Simulation summary

MgCdHg2Se4 [P3m1] by r²SCAN -> lowest zone-centre optic mode frequency (negative when imaginary) 18.35 cm^-1, isotropic average of the lattice thermal conductivity tensor at 300 K 1.097 W/m·K, phonon thermal conductivity perpendicular to the c-axis at 300 K 1.369 W/m·K, phonon thermal conductivity along the c-axis at 300 K 0.553 W/m·K, average lattice thermal conductivity of the isotopically pure crystal at 300 K 1.114 W/m·K
PtZnH6 [R-3] by PBEsol -> lowest zone-centre optic mode frequency (negative when imaginary) -48.70 cm^-1
Zn2TaN3 [Cmc21] by PBEsol -> lowest zone-centre optic mode frequency (negative when imaginary) 91.43 cm^-1, isotropic average of the lattice thermal conductivity tensor at 300 K 22.19 W/m·K, average lattice thermal conductivity of the isotopically pure crystal at 300 K 23.31 W/m·K
CdZn2S3 [P63mc] by PBEsol -> lowest zone-centre optic mode frequency (negative when imaginary) 31.01 cm^-1, isotropic average of the lattice thermal conductivity tensor at 300 K 10.60 W/m·K, phonon thermal conductivity perpendicular to the c-axis at 300 K 11.58 W/m·K, average lattice thermal conductivity of the isotopically pure crystal at 300 K 11.25 W/m·K
tribasic sodium phosphate [I-42m] by HSE06 -> lowest zone-centre optic mode frequency (negative when imaginary) 137.4 cm^-1
Sc2S [P6_3mc] by r²SCAN -> lowest zone-centre optic mode frequency (negative when imaginary) 63.31 cm^-1
Pd5Co [P-62m] by EAM (force field) -> lowest zone-centre optic mode frequency (negative when imaginary) 91.95 cm^-1
InLiCs2Cl6 [P-3m1], -0.75% uniaxial strain along [1-100] by PBEsol -> lowest zone-centre optic mode frequency (negative when imaginary) 33.22 cm^-1
BiPbCaBa [Pmmm] by HSE06 -> lowest zone-centre optic mode frequency (negative when imaginary) 39.47 cm^-1
Al3P2As [P3m1] by PET-OMAD-S (machine-learned potential) -> lowest zone-centre optic mode frequency (negative when imaginary) 70.93 cm^-1
LiGeNO [R3m] by PBEsol -> lowest zone-centre optic mode frequency (negative when imaginary) 165.6 cm^-1, isotropic average of the lattice thermal conductivity tensor at 300 K 62.41 W/m·K, phonon thermal conductivity perpendicular to the c-axis at 300 K 85.54 W/m·K, phonon thermal conductivity along the c-axis at 300 K 16.15 W/m·K, average lattice thermal conductivity of the isotopically pure crystal at 300 K 70.17 W/m·K, mean clamped-ion dielectric constant 4.128
Cd3MgTe4 [C2/m] by PBEsol -> lowest zone-centre optic mode frequency (negative when imaginary) 23.64 cm^-1
ZrMoNiSi3 [Amm2] by PBEsol -> lowest zone-centre optic mode frequency (negative when imaginary) 145.2 cm^-1
NbGe2 [I4/mmm], on the lattice of WGe2 by PBEsol -> lowest zone-centre optic mode frequency (negative when imaginary) 187.9 cm^-1
BiGaO2S [P4mm] by PBEsol -> lowest zone-centre optic mode frequency (negative when imaginary) 109.7 cm^-1, mean clamped-ion dielectric constant 7.228, polarization-averaged long-wavelength refractive index 2.688, birefringence (ne − no) -0.305
SnPd2Li [Fm-3m] by HSE06 -> lowest zone-centre optic mode frequency (negative when imaginary) 114.4 cm^-1
ZrTaNiSi3 [Amm2] by r²SCAN -> lowest zone-centre optic mode frequency (negative when imaginary) 126.8 cm^-1
HfCuGaAl [Pmmm] by PET-MAD-S 1.6 (machine-learned potential) -> lowest zone-centre optic mode frequency (negative when imaginary) 95.72 cm^-1
TiSi3C4 [P-4m2] by SevenNet-0 (machine-learned potential) -> lowest zone-centre optic mode frequency (negative when imaginary) 175.8 cm^-1
FeSi-type ruthenium monosilicide, +3% uniaxial strain along [001] by PBEsol -> lowest zone-centre optic mode frequency (negative when imaginary) 160.1 cm^-1
RbKMg2Sb2 [P4mm] by PET-OMat-S (machine-learned potential) -> lowest zone-centre optic mode frequency (negative when imaginary) 65.06 cm^-1
PdIn [Pm-3m], +2.25% uniaxial strain along [111] by SOGGA -> lowest zone-centre optic mode frequency (negative when imaginary) 132.0 cm^-1
HgCu2Zr [Fm-3m], on the lattice of ZrCu2Zn by PBEsol+SOC -> lowest zone-centre optic mode frequency (negative when imaginary) 158.0 cm^-1
VSrF6 [R-3m], -1% biaxial strain in the (11-20) plane by HSE06 -> lowest zone-centre optic mode frequency (negative when imaginary) 21.59 cm^-1
NbCu [P63/mmc] by LDA -> lowest zone-centre optic mode frequency (negative when imaginary) 144.6 cm^-1
NbFr2SeCl5 [I4mm], +3% uniaxial strain along [001], other dimensions held by r²SCAN -> lowest zone-centre optic mode frequency (negative when imaginary) 32.16 cm^-1, mean clamped-ion dielectric constant 3.124, polarization-averaged long-wavelength refractive index 1.768, birefringence (ne − no) 0.083
MgOCl [C2/m] by HSE06+D3 -> lowest zone-centre optic mode frequency (negative when imaginary) -173.4 cm^-1
Na2SiSO6 [R3] by r²SCAN+D3(BJ) -> lowest zone-centre optic mode frequency (negative when imaginary) 219.7 cm^-1, mean clamped-ion dielectric constant 2.837, polarization-averaged long-wavelength refractive index 1.684, birefringence (ne − no) -0.134
Pb4CdSTe4 [R3m], +3.6% shear strain between [11-20] and [1-100] by PET-OMat-S (machine-learned potential) -> lowest zone-centre optic mode frequency (negative when imaginary) 18.01 cm^-1
CaSrCs2Cl6 [Fm-3m] by PBEsol -> lowest zone-centre optic mode frequency (negative when imaginary) -41.15 cm^-1, mean clamped-ion dielectric constant 2.739, polarization-averaged long-wavelength refractive index 1.655, birefringence (ne − no) 0.000
Al2CuAgTe4 [I-42m] by r²SCAN -> lowest zone-centre optic mode frequency (negative when imaginary) 49.27 cm^-1, isotropic average of the lattice thermal conductivity tensor at 300 K 4.014 W/m·K, phonon thermal conductivity perpendicular to the c-axis at 300 K 4.342 W/m·K, phonon thermal conductivity along the c-axis at 300 K 3.358 W/m·K, average lattice thermal conductivity of the isotopically pure crystal at 300 K 4.065 W/m·K
ZnBiI [Cmcm], +1.6% uniaxial strain along [001] by BEEF-vdW -> lowest zone-centre optic mode frequency (negative when imaginary) 32.03 cm^-1